crystal  symmetry  system  method  remark  result
monoclinic As₂Se₃ (arsenic selenide)  C2/m  Ni at an interstitial site (Niᵢ)  HSE  -  distance from the Ni atom to its nearest neighbour, Se (charge +2) 2.56 Å; distance from the Ni atom to its nearest neighbour, As (charge +1) 2.35 Å; distance from the Ni atom to its nearest neighbour, As (charge 0) 2.24 Å
Ni adsorbed on free-standing monolayer 1T-PtSe₂  -  -  HSE  such sites, shapes and spins missed their lab check  distance from the Ni atom to its nearest neighbour, Se (charge -1) 2.32 Å; height of the Ni atom above the sheet's outer atomic plane (charge -1) 0.35 Å; Bader charge of the Ni atom (charge -1) 0.45 e
zinc-blende ZnSe  F-43m  Ni on Zn's site  DD-RSH-CAM  -  distance from the Ni atom to its nearest neighbour, Se (charge 0) 2.47 Å; displacement of the Ni atom from the lattice site (charge 0) 0.09 Å